According to rev-vdW-DF2, SiH₃Cl* → SiH₂Cl* + H* on the Si-terminated tetragonal WSi₂(112) surface with 4.8 CH₃/nm² preadsorbed (1.24 nm² surface supercell) (remark: this method missed its lab check on clean surfaces' barriers; the surface itself rearranges; the layer rearranges into a higher form than its reference, and a lower one may exist) has an activation energy (Ea) relative to the adsorbed reactant state of 1.34 eV, a reverse reaction barrier with respect to separately adsorbed products of 1.57 eV and an apparent activation barrier, referenced to the gas-phase reactant of 1.11 eV.
At the r2SCAN meta-GGA level, a Zn atom (bonded to 4 O; 2.45 Å from the defect) at interstitial H (charge -1; as a hydroxyl; nearest metals Zn at 2.2 Å, Zn at 2.5 Å, Zn at 2.6 Å, In at 2.8 Å and In at 2.9 Å) in amorphous indium zinc oxide with an atomic In:Zn ratio of 1:2 (remark: such values missed their lab check; a learned potential made the glass; it may ionize in a larger cell; metals trap two of the electrons, and in HSE06 such forms are almost never as stable as charge +1) shows a zinc-67 quadrupolar coupling C_Q of -23.3 MHz and a quadrupole asymmetry parameter η of 0.80.
At the LAK on r²SCAN geometries level, a Zn atom (bonded to 4 O at 1.92 to 2.04 Å) in amorphous In-Zn oxide (In:Zn = 2:1) (defect-free, quenched sample 7) (remark: such values missed their lab check; a learned potential made the glass) shows a zinc-67 quadrupolar coupling C_Q of 18.4 MHz.
According to r2SCAN meta-GGA, the 11 non-hydroxyl O atoms (those within 4 Å of the defect) at interstitial H (charge -1; as a hydroxyl; nearest metals Ga at 2.4 Å, Ga at 2.5 Å, In at 2.6 Å, Ga at 2.8 Å and In at 3.2 Å) in amorphous 2:3:1 indium-gallium-zinc oxide (remark: not checked against measurements; a learned potential made the glass; the structure isn't a minimum in HSE06; metals trap two of the electrons, and in HSE06 such forms are almost never as stable as charge +1; without the cell's charged background, about 0.2 eV higher per unit of positive charge) has an average initial-state O 1s BE shift vs. the same atoms in the defect-free cell of -0.06 eV.
According to LDA on r²SCAN+rVV10 geometries, a free-standing Hf₀.₅Zr₀.₅O₂ slab (parent phase: polar orthorhombic Pca21, orientation: (011), cation layers: 8) (clean slab, biaxial strain of +1.5%, polar axis along c, alternating Hf/Zr layers) (remark: not checked against measurements; it may have no barrier to the lower form; only metastable) has an E_vac(P+ face) − E_vac(P− face) of -1.48 eV.
According to RPBE on r²SCAN geometries, one impact of a neutral 25 eV Ar atom on α-cristobalite SiO₂(101) with 4.9 OCH₃ per nm² (perpendicular incidence, aimed 0.1 Å off the highest Si atom, path 1.24 Å from H (1.9 Å above the top) and 1.33 Å from C (0.8 Å above the top), substrate at 0 K) (remark: not checked against measurements; one trajectory, not a mean) has a ΔE from the pre-impact slab and free projectile to the relaxed slab and everything that left it, at rest of 0.42 eV.
According to HSE06 hybrid DFT, an iron–magnesium defect pair (Fe_Ga–Mg_Ga) in wurtzite GaN [P6₃mc] (charge -1, spin 5/2, about Cs symmetry, nucleus: N with 2 Ga at 1.91 Å, 1 Fe at 1.92 Å and 1 Mg at 2.04 Å, 1.92 Å from the atom with the most spin) has a ¹⁴N A-tensor eigenvalue of smallest magnitude of 3.80 MHz, an intermediate-magnitude principal value of the ¹⁴N hyperfine tensor of 4.93 MHz, a principal ¹⁴N hyperfine coupling constant of largest magnitude of 6.85 MHz and a core-polarization contribution to the ¹⁴N isotropic hyperfine coupling constant of -2.00 MHz.
According to DD-r²SCAN, strontium at the zirconium position in monoclinic ZrO₂ [P2₁/c] (net spin moment: 0 μB for charge 0, 1 μB for charge -1, metastable defect configuration for charge 0) (remark: a lower electronic state was found; one charge is never the lowest (negative U); such values missed their lab check) has a reorganization energy in charge state 0, from the optimized geometry of charge state -1 of 2.25 eV, a Huang–Rhys factor on the q = 0 potential energy surface, starting from the q = -1 structure of 39, a 1D effective phonon energy ħΩ, charge 0, 0/-1 CCD of 55 meV and a 1D effective phonon energy ħΩ, charge -1, 0/-1 CCD of 37 meV.
According to r2SCAN meta-GGA, the 13 O atoms (those within 4 Å of the defect) at an O vacancy holding one H (charge +1; as H on metal; the missing O was bonded to 1 Ga and 2 Zn; nearest metals Zn at 1.6 Å, Zn at 1.9 Å, Ga at 2.8 Å, Ga at 3.2 Å and Ga at 3.4 Å) in amorphous gallium zinc oxide with an atomic Ga:Zn ratio of 1:1 (remark: not checked against measurements; a learned potential made the glass; includes a lasting rearrangement of the glass; without the cell's charged background, about 0.2 eV higher per unit of positive charge) has an average initial-state O 1s BE shift vs. the same atoms in the defect-free cell of 0.03 eV.
According to HSE06 on r²SCAN+rVV10 geometries, polar orthorhombic (Pca21) ZrO₂ with Se on 3.12% of the anion sites (stress-free Zr₃₂O₆₂Se₂ supercell, uniform polarization switching through the Pbcm phase, oxygen passing through the cation planes) has a computed band-gap energy (at the transition state) of 3.0 eV.
According to r²SCAN-D4//ωB97X-D3(BJ), the protonolysis reaction MoI₄ + CH₃CH(CH₃)OH → Mo(CH₃CH(CH₃)O)I3 + HI in the gas phase (remark: the same calculation in ωB97M-V missed its lab check on activation energies) has an enthalpy of activation at 298 K (triplet pathway, from separated reactants) of 16.2 kJ/mol.
According to r²SCAN-D4//ωB97X-D3(BJ), the reactant complex of the gas-phase protolysis MoCp2Cl2 + HI → MoCpCl2I + CpH (2S+1 = 1) (remark: not checked against measurements) has a relative enthalpy ΔH at 298 K (isolated reactants taken as zero) of -37.2 kJ/mol.
According to HSE06 on r²SCAN+rVV10 geometries, Janus monolayer Si₂SeTe of SnS type with Si–Se in the top sublayer and Si–Te in the bottom sublayer (structure relaxed starting from a polar configuration) (remark: not checked against measurements; another form is lower than the polar one) has an electrostatic potential difference (top vacuum minus bottom vacuum) of -0.134 V.
At the r2SCAN meta-GGA level, a Zn atom (bonded to 4 O; 2.88 Å from the defect) at an O vacancy (charge 0; the missing O was bonded to 2 In and 2 Ga; nearest metals In at 1.9 Å, Ga at 2.1 Å, Ga at 2.2 Å, In at 2.4 Å and Zn at 2.9 Å) in amorphous 2:1:2 indium-gallium-zinc oxide (remark: such values missed their lab check; a learned potential made the glass; it may ionize in a larger cell) shows a zinc-67 quadrupolar coupling C_Q of 29.2 MHz and a quadrupole asymmetry parameter η of 0.54.
According to B3LYP-D4/C-PCM, TS3 for NH₃-assisted Si–N hydrolysis of Si(NH₂)F₂-NHSiH₃ (Si3N4 cluster model) in water (3 further explicit waters, etchant at 1 mol/L, associative path; at this point: Si-O forms) has a silicon–nitrogen separation along the bond to the leaving group of 1.726 Å, an imaginary frequency magnitude of 38 cm-1, an interatomic distance r(Si-O) for the developing bond of 2.880 Å and an angle between the forming bond and the leaving-group bond of 172 degrees.
At the r²SCAN+rVV10 level, the band of the Si-N stretch of NH bonded to Hf and Si (mixed with the motion of the slab's own bonds; twist of NH2 bonded to Hf and Si; 2 modes per cell) at the reacting site before the step N-Hf(NH2)(NMe2)2* + NH3 → N-Hf(NH2)2(NMe2)* + HNMe2 (earlier: Hf(NMe2)4 binds at N-H and loses NMe2 as HNMe2, then NH3 replaces the grafted group's NMe2 with NH2, releasing HNMe2) on β-Si₃N₄(0001) with 6.0 NH₂/nm² and 6.0 NH/nm² (1.5 nm² supercell) shows a mean length of the bonds involved in the stretch of 1.697 Å, a Cartesian interatomic force constant along the bond of 21.9 eV/Å² and a weight of the assigned motion in the band of 35 %.
According to HSE06 at r²SCAN's lattice, a magnesium–oxygen defect pair (Mg_Ga–O_P) in zincblende GaP [F-43m] (charge 0, C3v symmetry, local vibrational mode: the 2nd highest of 2, 2-fold degenerate, in a phonon gap) (remark: its lab check passed, but had no case like this; the cell may be too small) has a harmonic frequency calculated in the 64-atom host supercell with one k-point of 287 cm-1.
According to DD-PBE0, chlorine incorporated in place of oxygen in an amorphous InGaZnO₄ network quenched at 270 kelvin per picosecond (3-fold O site, pre-defect distances 1.82/1.84 Å to Ga and 2.31 Å to In) (remark: a learned potential made the glass; not checked against measurements; one site in one model; one of its charges may have a lower form; may include the glass's own relaxation; includes a lasting rearrangement of the glass) has an E_CBM - E(+/-) of 0.13 eV.
At the DD-PBE0 on HSE06 geometries level, a germanium–zirconium defect pair (Ge_Al–Zr_Al) in corundum (Al₂O₃) (charge +1, spin 1/2, about C3 symmetry, nucleus: Al with 6 O at 1.82 to 2.03 Å, 3.76 Å from the atom with the most spin, mean of 3 alike) (remark: this charge is never the stable one) shows a ²⁷Al quadrupolar coupling constant of 3.82 MHz and a local spin population from Voronoi analysis of 0.003 electrons.
At the r2SCAN meta-GGA level, interstitial H in amorphous In-Sn-Zn oxide (In:Sn:Zn = 4:1:1) (mean over O sites bonded to 2 In + 2 Zn) (remark: a learned potential made the glass; not checked against measurements) shows a relative site energy versus the average O site (q = +1) of -0.25 eV.
At the rev-vdW-DF2 level, surface-bound atomic phosphorus on palladium (100) (most favorable site, 1.6 P atoms nm⁻²) shows a lowest of the three P normal-mode frequencies in a rigid host of 186 cm-1, a ν_mid(P) (middle of 3 modes, fixed host) of 382 cm-1 and a P vibrational frequency (highest of three modes, frozen lattice) of 382 cm-1.
According to transition-state theory on PBEsol with r²SCAN+rVV10's prefactor, a single In adatom at a B step (with a triangular microfacet) of Au(111) (remark: the same calculation in r2SCAN+rVV10 missed its lab check on barriers; only a scale, as the barrier is under 3 kT) has a terrace hopping rate per path at 100 °C of 8.6e+10 s⁻¹, a terrace hopping rate per path at 250 °C of 1.8e+11 s⁻¹ and a terrace hopping rate per path at 400 °C of 2.7e+11 s⁻¹.
According to harmonic transition-state theory on r²SCAN+rVV10//rev-vdW-DF2, the surface reaction HCOOH(ads) → HCO(ads) + OH(ads) on CO-covered Mo(321) (9.0 CO per nm²) (1.11 nm² surface supercell) (remark: the same calculation in rev-vdW-DF2 missed its lab check on clean surfaces' barriers; the layer rearranges into a higher form than its reference, and a lower one may exist; the layer has a lower arrangement that the search missed; the barrier may be too high, as the path starts above the reactants' lowest state; the search may have missed a lower arrangement of the layer) has a log10 of the site-normalized backward rate constant in s⁻¹ at unit coverages, 300 °C of -1.9.
According to PBE0-D3(BJ)/SMD//B3LYP-D4 with no outer waters, the aqueous conversion of [Hf(C6H4O2)2(OH)2]²⁻ (distorted octahedral, singlet, ligand bound by 4 phenolic O) to [Hf(C6H4O2)(C6H5O2)(OH)3]²⁻ (octahedral, singlet, ligand bound by 3 phenolic O, protonated at phenolic O) (balanced by liquid water; ligand, in any protonation state: catecholate) (remark: not checked against measurements) has a ΔG° at 25 °C of 22.3 kJ/mol.
According to ωB97M(2) with measured sublimation enthalpies and rev-vdW-DF2's formation energy of the solid, the reaction 1/2 [Cu(iPr-amd)]2(g) + 2 Al(CH3)3(g) → CuAl(s) + Al(iPr-amd)(CH3)2(g) + 4 CH3(g) (iPr-amd: N,N'-diisopropylacetamidinate) (remark: the same calculation in ωB97M-V missed its lab check) has a ΔrH(298 K) of 4.90 eV.
According to r2SCAN meta-GGA, an O atom (bonded to 2 In, 1 Ga and 1 Zn; 3.35 Å from the defect) at interstitial H (charge +1; as a hydroxyl; nearest metals In at 2.4 Å, In at 2.6 Å, Ga at 3.0 Å, In at 3.1 Å and In at 3.3 Å) in amorphous In-Ga-Zn oxide (In:Ga:Zn = 3:2:1) (remark: such values missed their lab check; a learned potential made the glass) has a ¹⁷O NMR quadrupolar coupling parameter C_Q of -2.97 MHz and a quadrupole asymmetry parameter η of 0.51.
According to r2SCAN meta-GGA, a freestanding 0.74-nm-thick (100)-oriented thin film of Ni₂Si [Pnma] (18-layer slab, Ni-terminated on both sides, outermost Ni–Ni interlayer spacing 0.63 Å before relaxation) (remark: this method missed its lab check on elements' work functions) has a work function Φ of 4.72 eV.
At the rev-vdW-DF2 level, a bilayer of H-MoSTe (S-Mo-Te from the bottom) on H-MoSTe (Te-Mo-S from the bottom) sliding from AbA BaB to AbA CbC stacking (sites lettered from the bottom, anions in capitals) (remark: not checked against measurements; sensitive to the choice of valence shells) shows an interlayer binding energy (in AbA CbC stacking) of 23.10 meV/Å², an activation energy for interlayer sliding from AbA CbC stacking of 22.44 meV per unit cell, a sliding barrier per area (out of AbA CbC stacking) of 2.320 meV/Å², an E_barrier for sliding from AbA BaB of 12.06 meV per unit cell and a peak interlayer shear stress (out of AbA CbC stacking) of 601 MPa.
At the transition-state theory on ωB97M-V//r²SCAN+rVV10 level, the reaction O-Zr(NMe2)3* + H2O → O-Zr(NMe2)2(OH)* + HNMe2 (co-reactant's ligand exchange; following O-H* + Zr(NMe2)4 → O-Zr(NMe2)3* + HNMe2; the grafted Zr is bonded to two O of the surface) on hydroxylated m-HfO₂(-111) with 2.3 terminal and 2.3 bridging OH groups per nm² (surface cell area 1.31 nm²) (remark: r2SCAN+rVV10 missed its lab check on barriers; the barrier may be largely the molecule's release from another site) shows a log10 of the reaction rate per free site in s⁻¹ from the gas at 1 Torr and 300 °C of 0.3, a log10 of the reaction rate per free site in s⁻¹ from the gas at 1 Torr and 400 °C of 0.5, a log10 of the rate coefficient in s⁻¹ for crossing the barrier out of the adsorbed state at 100 °C of -6.2, a log10 of the rate coefficient in s⁻¹ for crossing the barrier out of the adsorbed state at 200 °C of -2.2, a log10 of the rate coefficient in s⁻¹ for crossing the barrier out of the adsorbed state at 300 °C of 0.4 and a log10 of the rate coefficient in s⁻¹ for crossing the barrier out of the adsorbed state at 400 °C of 2.3.
According to optB86b-vdW on r²SCAN geometries, dissolved Ga in CoSi2 [Fm-3m] (rich limits set by the pure elements or spontaneous vacancies, ignoring other compounds) (remark: not checked against measurements; a lower, disordered structure isn't counted; this route is in doubt) has an equilibrium Ea for interstitial diffusion from the ground-state site, Co-rich of 4.50 eV and an equilibrium Ea for interstitial diffusion from the ground-state site, Si-rich of 3.83 eV.
According to r2SCAN meta-GGA, an O atom (bonded to 3 Ga; 3.61 Å from the defect) at an O vacancy holding one H (charge +1; as H on metal; the missing O was bonded to 1 In and 2 Zn; nearest metals Zn at 1.9 Å, In at 1.9 Å, Zn at 1.9 Å, Ga at 3.5 Å and Ga at 3.7 Å) in amorphous 1:2:1 indium-gallium-zinc oxide (remark: such values missed their lab check; a learned potential made the glass; includes a lasting rearrangement of the glass) has a ¹⁷O NMR quadrupolar coupling parameter C_Q of 4.11 MHz and a quadrupole asymmetry parameter η of 0.46.
According to PBEsol ΔSCF on r²SCAN+rVV10 geometries, a surface Ir atom (bonded to 9 Ir, and to Se of the adsorbate; 0.1 Å above the adsorbate-free surface's top heavy atom) beside intact adsorbed H2Se on bare Ir(111) (coverage 0.98 per nm²) (remark: its lab check passed, but had no case like this; at best metastable, as a reacted form is lower) has a binding energy of the Ir 4f7/2 photoemission line (zero at the Fermi level, calibrated using one measured line) of 60.64 eV and a ΔBE(Ir 4f7/2) vs. the substrate peak of -0.17 eV.